wurtzite gallium nitride (P6$_{3}$mc), Ca-for-Ga substitution next to a P-for-N substitution, charge 0, spin 1/2, about C3v symmetry, nucleus: Ga with 4 N at 1.91 to 2.01 Å, 5.11 Å from the atom with the most spin, mean of 3 alike by r²SCAN on HSE06 geometries (remark: the isotropic part lacks core polarization; in a test radical the isotropic part was over 25% off the all-electron value) => ⁶⁹Ga isotropic hyperfine coupling -5.50 MHz, ⁶⁹Ga anisotropic hyperfine parameter b (A∥ = a + 2b) 1.02 MHz